ZnSiAs2 (R3m), +1% biaxial strain in the (11-20) plane by DFT-r2SCAN -> unit cell dimension c 19.47 angstrom, mass per unit volume 4.582 g/cm³, average distance from each atom to its closest neighbor 2.362 angstrom, d_min(Si–first shell) 2.292 angstrom, longest Si–neighbour distance in the first coordination sphere 2.507 angstrom, out-of-plane strain ε_⊥ for the (11-20) orientation -0.773 %; vs observed: unstrained ZnSiAs2 (chalcopyrite, I-42d): density 4.69 g/cm³ (pycnometric)